Simulation summary

[harmonic transition-state theory on rev-vdW-DF2] reaction AlH3(N(CH3)3)* → AlH2(N(CH3)3)* + H* on Al/Ni-terminated NiAl(110) precovered with 6.4 Cl per nm², 0.94 nm² cell (remark: this method missed its lab check on clean surfaces' barriers; the layer rearranges into a higher form than its reference, and a lower one may exist; the search may have missed a lower arrangement of the layer; may be too fast, as any rise to the separated fragments isn't counted): log10 of the forward rate constant in s⁻¹ (200 °C) = 11.1, log10 of the forward rate constant in s⁻¹ (300 °C) = 11.5, log10 of the forward rate constant in s⁻¹ (400 °C) = 11.8, log10 of the reaction probability per collision from the gas (300 °C, if the layer doesn't block it) = 0.0
[hybrid DFT (HSE06)] InGaZnO4 in P2/m, oxygen interstitial adjacent to a hydrogen interstitial defect (O_i–H_i), with its cations ordered, net spin 1 μB at charge +2 and 0 μB at charge +1, in a metastable form at charge +1 (remark: the pair isn't bound at some charges; such energies were too low in their lab check): vertical emission energy if radiative (electron capture at charge +2) = 0.94 eV, vertical photoionization energy (hole release from charge +2) = 2.08 eV
[PBE0-D3(BJ)/SMD//B3LYP-D4] Si–N scission reaction between F⁻ and a water-solvated silicon nitride cluster (Si(OH)3-NHSiH3), 3 further explicit waters, etchant at 1 mol/L, associative path (remark: this method missed its lab check): Gibbs energy of the reactant complex relative to the separated reactants (25 °C) = 7.5 kJ/mol, Gibbs energy of the first transition state relative to the separated reactants (Si-F forms, 25 °C) = 47.1 kJ/mol, Gibbs energy of the first intermediate relative to the separated reactants (adduct, 25 °C) = 32.3 kJ/mol, Gibbs energy of the second transition state relative to the separated reactants (H transfer, 25 °C) = 60.4 kJ/mol, Gibbs energy of the second intermediate relative to the separated reactants (adduct, 25 °C) = 58.3 kJ/mol, Gibbs energy of the third intermediate relative to the separated reactants (adduct, 25 °C) = 43.5 kJ/mol
[LAK on r²SCAN geometries] a-Ga2O3, Ga atom (neighbours O at 1.81, 1.87 and 1.89 Å; H at 1.61 Å; nearest metal Ga at 3.16 Å; 1.61 Å from the defect) at an O vacancy holding one H (charge 0; as H on metal; the missing O was bonded to 3 Ga; nearest metals Ga at 1.8 Å, Ga at 1.9 Å, Ga at 2.1 Å, Ga at 3.1 Å and Ga at 3.3 Å) (remark: a learned potential made the glass; this form is never the stable one in HSE06): net s spin on the atom (in its PAW sphere) = 0.043 electrons, net p spin on the atom (in its PAW sphere) = 0.051 electrons, net d spin on the atom (in its PAW sphere) = 0.006 electrons
[PBE0-D3(BJ)] gaseous BCl2(OMe): shortest B-Cl distance (centre to ligand) = 1.751 Å, longest B-Cl distance (centre to ligand) = 1.762 Å, B-O distance (centre to ligand) = 1.332 Å, intrinsic atomic orbital charge on the central B = 0.35 e, Bader charge on the central B = 2.18 e
[RPBE//r²SCAN+rVV10] bare GaN(000-1)-2×2 surface with Ga adatoms, reaction AlCl3(g) → AlCl2* + Cl* (dissociative adsorption; AlCl2 goes to the N rest atom and Cl to the Ga adatom) at an adatom and the nearest rest atom (bare Ga and bare N), 1.05 nm² cell (remark: not checked against measurements): adsorption energy before reaction (negative if bound) = -2.97 eV, reaction energy (from the separated reactants to the product) = -3.59 eV
[rev-vdW-DF2] NF3 adsorbate on the clean (0001) surface of cobalt, coverage 1.19 per nm², reacted: split into N (on Co) and 3 × F (on Co), 3 F-N bonds opened (remark: the same calculation in r2SCAN+rVV10 missed its lab check; other products may be lower): reactive adsorption energy from the gas (negative if exothermic) = -7.78 eV
[r²SCAN + Boltzmann transport with a constant mean free path] La6Pd13Zn4 in Im-3m, r2SCAN structure (remark: this method missed its lab check): ordinary weak-field Hall coefficient at 295 K (negative if electron-like) = 2.80 ×10⁻¹⁰ m³/C
[RPBE ΔSCF on r²SCAN+rVV10 geometries] uncovered (110) face of molybdenum, Cl atom (in Cl4W; bonded to W, and to Mo of the surface; one of 2 alike) of the adsorbed product of the step WCl5 → WCl4* + Cl*, coverage 0.89 per nm² (remark: not checked against measurements; the product may have lower forms): core-level Cl 2p3/2 binding-energy shift (relative to Cl bonded to H in gaseous HCl, after adding the adsorbate-free surface's work function) = -3.87 eV
[RPBE//r²SCAN+rVV10] hydroxylated α-Al2O3 substrate, (0001) face, bridging OH site density 15.3 nm⁻², reaction O-H* + O-Co(C5H5)* → (O)2Co* + CpH (later ligand exchange; following O-H* + CoCp2 → O-Co(C5H5)* + CpH; the grafted Co is bonded to one O and two OH of the surface), 1.37 nm² cell (remark: r2SCAN+rVV10 missed its lab check on barriers; a spin crossing wasn't calculated; the reference surface isn't in its lowest form; the surface rearranged as it relaxed): activation barrier (from the start of the path) = 1.48 eV, reverse barrier (from the adsorbed products) = 0.75 eV, overall barrier (largest rise from any state to a later one, desorption included) = 1.71 eV
[transition-state theory on RPBE//r²SCAN+rVV10] (111) face of germanium capped with hydrogen atoms, reaction AsH3(g) + H* → AsH2* + H2(g) (exchange with a surface group; the two bonds swap partners) at a surface Ge atom, 1.25 nm² cell (remark: not checked against measurements): log10 of the rate of crossing the barrier in s⁻¹ (from the gas at 1 Torr, per free site, 300 °C) = -13.4, log10 of the rate of crossing the barrier in s⁻¹ (from the gas at 1 Torr, per free site, 400 °C) = -10.9, log10 of the rate of crossing the barrier in s⁻¹ (from the gas at 1 Torr, per free site, 500 °C) = -9.1
[r²SCAN+rVV10] surface-fluorinated monoclinic ZrO2(-111) (F coverage: 18.0 atoms/nm²), reaction Zr(C2H5)3* + F* + Zn(C2H5)2(g) → Zr(C2H5)4* + ZnF(C2H5)(g) at a top Zr atom (originally bonded to already come out onto the surface, 6.4 Å from its site, and has 6 F), in a rebuilt form of the surface, 1.33 nm² cell (remark: not checked against measurements; includes a rearrangement of the surface; the surface has many rebuilt forms, and lower ones may exist; the surface is metastable, as it has a lower form): reaction energy of the ligand's uptake = 1.62 eV
[hybrid DFT (HSE06)] an O vacancy with added S near the interface of amorphous HfO2 on amorphous In2O3, 1.0 Å into the amorphous HfO2 from interface 1 (remark: one site in one model; this method missed its lab check): isotropic S-33 hyperfine coupling of the atom with the most spin (charge state +3) = 21.7 MHz
[PBEsol on HSE06 geometries] monoclinic HfO2 in P21/c, nitrogen interstitial defect adjacent to a hydrogen interstitial defect (N_i–H_i), charge -1, spin 1/2, about C1 symmetry, nucleus: H with 1 N at 1.01 Å and 2 Hf at 2.45 to 2.51 Å, part of the defect, 1.01 Å from the atom with the most spin (remark: this charge is never the stable one): isotropic ¹H hyperfine coupling a = -28.3 MHz, axial ¹H hyperfine coupling b (A∥ = a + 2b) = 18.9 MHz, net spin on the atom (in its Voronoi cell) = 0.023 electrons
[HSE06 on r²SCAN geometries] amorphous oxide with a metal composition of In:Ga:Zn = 3:1:2, O atom (bonded to 2 In and 2 Zn at 2.02 to 2.25 Å), defect-free, quenched sample 6 (remark: such values missed their lab check; a learned potential made the glass): quadrupole coupling C_Q of ¹⁷O = -3.05 MHz
[DFT (r2SCAN)] an N vacancy in a stack of amorphous Ta2O5 between TiN(001) electrodes, 4.2 Å inside the electrode from interface 1, at a site bonded to 6 Ti, 8.6×10¹³ per cm² (remark: one site in one model): shortest distance across the vacancy, Ti-Ti = 3.08 Å
[r²SCAN+rVV10] tBuNH2 adsorbed on Ru(0001), with a full layer of H in fcc hollows, coverage 0.99 per nm², intact: shortest bond from adsorbate N to surface Ru = 2.60 Å, largest change in C-N bond length on adsorption = 0.016 Å
[r²SCAN+rVV10 + transition-state theory with a kT/h prefactor] SiO2 on (001) silicon (model 3), Si dangling bond (backed by three Si, a model of the Pb1 centre) near the interface, 1.0 Å into the Si from interface 1, total charge 0, reaction: Si• + H2 → Si-H + H (remark: one path at one site in one model; the same calculation in HSE06 missed its lab check): log10 of the zero-point-corrected forward rate per second (at 125 °C) = -0.9, log10 of the zero-point-corrected forward rate per second (at 400 °C) = 5.0
[HSE06 on r²SCAN+rVV10 geometries] rs-Ga0.75Sc0.25N with 12.5 cation% Gd, stress-free, one quasi-random Ga30Sc12Gd6N48 cell (remark: not checked against measurements; 4f levels left out): highest filled level relative to the wurtzite phase's (aligned at the anions) = 0.62 eV, lowest empty level relative to the wurtzite phase's (aligned at the anions) = -0.13 eV
[DD-r²SCAN] CuAu-I ordered InGaAs2 in P-4m2, Si on In's site next to a vacancy of Ga, an ordered alloy, in its lowest form at each charge (remark: not checked against measurements): relaxation volume (charge -1, Fermi level at the valence band top) = -27.2 Å³, relaxation volume (charge -1, Fermi level at the conduction band bottom) = -43.2 Å³, slope of the formation energy with tensile biaxial strain in the (001) plane (charge -1, Fermi level at the valence band top) = 104 meV/%, slope of the formation energy with tensile strain under uniaxial stress along [100] of the tetragonal cell (charge -1, Fermi level at the valence band top, minimum over orientations) = 42 meV/%, slope of the formation energy with tensile strain under uniaxial stress along [100] of the tetragonal cell (charge -1, Fermi level at the valence band top, maximum over orientations) = 60 meV/%
[DFT (r2SCAN)] S-decorated Σ11 (113)[1-10] STGB of FCC Ir, substituting for Ir, 2.72 solute atoms per nm²: shortest S-Ir distance = 2.30 Å, Bader charge of the S solute = -0.23 e, expansion normal to the boundary, relative to the clean one = 0.02 Å
[HSE06 ΔSCF on r²SCAN geometries] amorphous In-Zn mixed oxide with a molar In-to-Zn ratio of 1:3, Zn atom (neighbours O at 1.94, 1.98 and 2.04 Å; H at 1.72 Å; nearest metal Zn at 2.60 Å; 1.72 Å from the defect) at interstitial H (charge -1; as H on metal; nearest metals Zn at 1.7 Å, Zn at 1.8 Å, Zn at 2.5 Å, Zn at 2.6 Å and Zn at 3.0 Å) (remark: not checked against measurements; a learned potential made the glass; usually not the lowest form at this charge; includes a lasting rearrangement of the glass; without the cell's charged background, about 0.2 eV higher per unit of positive charge): core-level Zn 2p binding-energy shift (relative to its element's mean in the defect-free film) = 0.28 eV
[ωB97X-D3(BJ)] gaseous P(NH2)⁺, doublet, cation of: amidophosphorus: P-N distance = 1.586 Å
[scalar-relativistic ωB97M-V] isolated neutral Sn–Bi atom pair, lowest electronic state found, head-on collision, by centre-of-mass energy (remark: not checked against measurements): distance of closest approach (at 300 eV) = 1.045 Å, distance of closest approach (at 1000 eV) = 0.783 Å, distance of closest approach (at 3000 eV) = 0.574 Å